Computed values

crystal	symmetry	functional	shear modulus (Hill average) [GPa]	Young's modulus (Hill average) [GPa]	energy of mixing from YAgS2 and ScAgS2 in the P3m1 structure [meV/atom]	Poisson's ratio (Hill average)	longitudinal speed of sound in a polycrystal [km/s]	transverse speed of sound in a polycrystal [km/s]
trigonal YSc₂Ag₃S₆	#157	HSE	22.78	61.27	6.147	0.345	4.668	2.272